r²SCAN+rVV10 gives orthorhombic Ag2BaSnSe4(010)/cubic GaAs(111)B an interfacial work of separation of 1.06 J/m^2, a minimum distance across the interface d_min of 2.37 Å and a dipole potential step across the interface of 0.109 eV.

r²SCAN+rVV10 predicts that tetragonal Sn(100)/rhombohedral Ti8C5(01-12) has an interfacial work of separation of 2.46 J/m^2, a minimum distance across the interface d_min of 2.35 Å and a contact potential difference of 0.332 eV.

r²SCAN+rVV10 predicts that trigonal InSiTe3(0001)/hexagonal MoTe2(0001) has an interfacial work of separation of 0.266 J/m^2, a minimum distance across the interface d_min of 3.83 Å and a dipole potential step across the interface of 0.0154 eV.

r²SCAN+rVV10 predicts that ε-Cu15Si4(110)/trigonal ZrS2(0001) (remark: this method failed a lab check: work of separation) has an interfacial work of separation of 1.13 J/m^2.

r²SCAN+rVV10 predicts that hexagonal Ho(0001)/face-centered cubic Th(111) has an interfacial work of separation of 2.49 J/m^2, a minimum distance across the interface d_min of 3.51 Å and a contact potential difference of -0.173 eV.

r²SCAN+rVV10 predicts that tetragonal Hf2Ge(112)/face-centered cubic Rh(111) has an interfacial work of separation of 4.89 J/m^2, a minimum distance across the interface d_min of 2.43 Å and a contact potential difference of -1.51 eV.

r²SCAN+rVV10 predicts that orthorhombic CuTe(001)/cubic AlAs(110) (remark: this method failed a lab check: work of separation) has an interfacial work of separation of 0.244 J/m^2.

r²SCAN+rVV10 gives I4/m Ti5Te4(100) on P-6m2 WC(10-11) an interfacial work of separation of 1.68 J/m^2, a minimum distance across the interface d_min of 2.18 Å and a contact potential difference of -0.418 eV.

r²SCAN+rVV10 gives bct In(101)/hexagonal C(0001) an interfacial work of separation of 0.341 J/m^2, a minimum distance across the interface d_min of 3.63 Å and a contact potential difference of -0.333 eV.

r²SCAN+rVV10 predicts that MAX-phase V2GaC(10-10)/bcc Cr(110) has an interfacial work of separation of 3.07 J/m^2, a minimum distance across the interface d_min of 2.11 Å and a contact potential difference of -0.402 eV.

r²SCAN+rVV10 predicts that tetragonal SnO2(110)/orthorhombic Cs2P3(111), coincidence cell 3 has an interfacial work of separation of 0.717 J/m^2, a minimum distance across the interface d_min of 2.84 Å and a dipole potential step across the interface of 3.30 eV.

r²SCAN+rVV10 gives orthorhombic NiGe(001)/rhombohedral Bi3Se4(0001) an interfacial work of separation of 1.25 J/m^2, a minimum distance across the interface d_min of 2.35 Å and a contact potential difference of -0.358 eV.

r²SCAN+rVV10 predicts that cubic Si(111)/quartz-type AlAsO4(0001) has an interfacial work of separation of 1.89 J/m^2, a minimum distance across the interface d_min of 1.64 Å and a dipole potential step across the interface of -1.10 eV.

r²SCAN+rVV10 predicts that orthorhombic Mo2C(101)/trigonal HfTe2(0001) has an interfacial work of separation of 1.55 J/m^2, a minimum distance across the interface d_min of 2.66 Å and a contact potential difference of -0.808 eV.

r²SCAN+rVV10 predicts that cubic Fe(100)/CsCl-type TbMg(100) has an interfacial work of separation of 2.56 J/m^2, a minimum distance across the interface d_min of 2.51 Å and a contact potential difference of 0.938 eV.

r²SCAN+rVV10 predicts that orthorhombic Sr3P4(010)/tetragonal Ba2ZrO4(001), coincidence cell 2 has an interfacial work of separation of 0.549 J/m^2, a minimum distance across the interface d_min of 2.46 Å and a dipole potential step across the interface of 0.809 eV.

r²SCAN+rVV10 predicts that I4/mcm Hf2Ge(112) on Pmc21 AlGaN2(010) [wurtzite (10-10)] (remark: this method failed a lab check: work of separation) has an interfacial work of separation of 3.25 J/m^2.

r²SCAN+rVV10 predicts that cubic SiGe(110)/hexagonal MoS2(0001) has an interfacial work of separation of 0.270 J/m^2, a minimum distance across the interface d_min of 3.08 Å and a dipole potential step across the interface of -0.157 eV.

r²SCAN+rVV10 predicts that Pbcn W2C(010) on F-43m BP(110) (remark: this method failed a lab check: work of separation) has an interfacial work of separation of 3.79 J/m^2.

r²SCAN+rVV10 predicts that orthorhombic InPO4(010)/hexagonal ZnO(10-10) has an interfacial work of separation of 1.59 J/m^2, a minimum distance across the interface d_min of 1.92 Å and a dipole potential step across the interface of 3.04 eV.

r²SCAN+rVV10 gives orthorhombic BeSiN2(010)/hexagonal GaN(10-10) an interfacial work of separation of 2.24 J/m^2, a minimum distance across the interface d_min of 1.81 Å and a dipole potential step across the interface of 0.459 eV.

r²SCAN+rVV10 predicts that body-centered cubic Nb(100)/cubic LuS(100) has an interfacial work of separation of 2.06 J/m^2, a minimum distance across the interface d_min of 2.52 Å and a contact potential difference of 1.19 eV.

r²SCAN+rVV10 predicts that TiAl-terminated antiperovskite-type Ti3AlN(001) covered by Na(110) has an interfacial work of separation of 1.09 J/m^2, a work of adhesion (capped at twice the metal surface energy) of 0.526 J/m^2, an angle of contact of 0 deg and an equilibrium interfacial distance d0 of 2.84 Å.

r²SCAN+rVV10 predicts that cubic Pd3Sn(111)/rhombohedral B13C2(0001) has an interfacial work of separation of 3.62 J/m^2, a minimum distance across the interface d_min of 2.11 Å and a contact potential difference of -0.550 eV.